Simulation summary

Formula & Symmetry & Theory & Incompressibility [GPa] \\
\hline
Nb$_{7}$Pt & R$\bar{3}$m & GGA-PBEsol & 201 \\